First-principles data

- FePt4Ni3(100) in I4/mmm, 9.5 Å thick layer: HSEsol (remark: doubtful: it includes the strain energy of another functional's geometry) specific surface energy 2.3 J m-2
- Zr2Sb(100) in I4/mmm, 8.2 Å thick layer: PBEsol specific surface energy 1.7 J m-2
- Ta2NbRu(110) in Fm-3m, 11.3 Å thick layer: r²SCAN specific surface energy 2.7 J m-2
- Ca2Ni(001) in Cmcm, 7.9 Å thick layer: HISS (remark: doubtful: it includes the strain energy of another functional's geometry) specific surface energy 0.6 J m-2
- Cd5HgTe6(100) in C2, 6.9 Å thick layer: HSE06 specific surface energy 0.3 J m-2
- YSc2Hf3N6(010) in C2/m, 14.4 Å thick layer: BEEF-vdW (remark: doubtful: it includes the strain energy of another functional's geometry) specific surface energy 2.9 J m-2
- RuPt8(110) in I4/mmm, 11.7 Å thick layer: GAM (remark: doubtful: it includes the strain energy of another functional's geometry) specific surface energy 1.6 J m-2
- CuAsSe2 in Pna21, (100) surface, 11.4 Å film: PBEsol specific surface energy 0.1 J m-2
- Sr3Au2In7(100) in C2/m, 15.0 Å thick layer: r²SCAN specific surface energy 0.6 J m-2
- Ni8Al(001) in I4/mmm, 3.5 Å thick layer: HSE06 (remark: doubtful: it includes the strain energy of another functional's geometry) specific surface energy 1.7 J m-2
- Ni2HfGe2(100) in I4/mmm, 7.6 Å thick layer: WC (remark: doubtful: it includes the strain energy of another functional's geometry) specific surface energy 2.0 J m-2
- Au4Ag4Sn(110) in I4/mmm, 12.6 Å thick layer: PET-OMat-S (machine-learned potential) specific surface energy 0.9 J m-2
- Fe2Pt2Pd5(010) in C2/m, 5.7 Å thick layer: HISS (remark: doubtful: it includes the strain energy of another functional's geometry) specific surface energy 1.6 J m-2
- K4AgCl5(110) in I4, 13.5 Å thick layer: PBEsol+D3(BJ) (remark: doubtful: it includes the strain energy of another functional's geometry) specific surface energy 0.4 J m-2
- HfPdSi2(010) in Pmc2_1, 7.0 Å thick layer: PET-OMAD-S (machine-learned potential) specific surface energy 2.6 J m-2
- InGa2P3(100) in C2, 17.7 Å thick layer: MACE-MPA-0 (machine-learned potential) specific surface energy 0.7 J m-2